Computed values

PBE0-D3(BJ)//ωB97X-D3(BJ) run on gas-phase electron-impact dissociative ionization RuO2H2 + e⁻ → H⁺ + RuO2H + 2e⁻ (remark: not checked against measurements) finished: thermochemical threshold energy at 0 K = 16.53 eV